Simulation summary

Compound	Space group	System	Theory	Remark	Result
monoclinic MoWPt4	#12	+1.6% isotropic strain within the (100) plane	vdW-DF-C09	-	density of states within about 0.2 eV of the Fermi level 0.597 states/eV per atom
hexagonal WTiS2Se2	#187	biaxially strained by +2.4% in the (0001) plane, cell otherwise fixed	r²SCAN+rVV10	doubtful: the average over energy may be far from the value at the Fermi level itself, and can even change the other way	density of states within about 0.2 eV of the Fermi level 0.504 states/eV per atom
tetragonal Mn3Pd4In	#139	at p = 8 GPa	PET-OMat-S (machine-learned potential)	not the ground state	volume 14.9 Å³ per atom
Pb8S5Se3	C2/m	C2/m order with 46% unlike pairs	SOGGA11	doubtful: it includes the strain energy of another functional's geometry	energy relative to the Cm order with 42% unlike pairs -1.254 meV/atom
GeSb2Te4	R-3m	+4.5% biaxial strain in the (0001) plane	r²SCAN	-	strain normal to the (0001) plane -6.175 %
C3H3IN2O3	P21/m	-	r²SCAN+D3(BJ)	-	density 2.588 g/cm³; mean distance to the nearest neighbour 1.288 Å; lattice constant a 6.963 Å; lattice constant c 7.192 Å; β of the conventional cell 107.5 °; mean distance from the I site to its first shell of neighbours 2.053 Å
orthorhombic Al3N2P	#36	-	r²SCAN	-	calculated smallest direct gap 3.104 eV
rhombohedral SbInPAs	#160	at p = 2 GPa	HSE06	-	density of states within about 0.2 eV of the Fermi level 0.122 states/eV per atom